First-principles data

| compound | space group | system | theory | remark | largest principal value of the PBEsol BTE lattice thermal conductivity tensor at 300 K [W/m·K] | average lattice thermal conductivity of the isotopically pure crystal at 300 K (BTE, PBEsol) [W/m·K] | PBEsol lattice thermal conductivity κ<sub>a</sub> at T = 300 K from the Peierls–Boltzmann equation [W/m·K] | b-axis lattice thermal conductivity κ<sub>lat</sub> at 300 K (PBEsol, phonon BTE) [W/m·K] | lattice thermal conductivity κ<sub>l</sub> parallel to c at T = 300 K from Boltzmann transport calculations with the PBEsol functional [W/m·K] |
|---|---|---|---|---|---|---|---|---|---|
| Nb3Ni3C | Fd-3m | temperature: 300 | DFT (PBEsol) | without scattering by electrons; metallic, and in good metals electrons carry most of the heat; the lattice part leaves out scattering by electrons, so may be too high | 3.63 | 3.68 | 3.63 | 3.63 | 3.63 |